Computed values

Formula	Symmetry	Method	Remark	Highest zone-center phonon frequency [cm⁻¹]
rhombohedral Sc2Zn3Ge	R-3m	GGA-PBEsol	without LO-TO splitting	285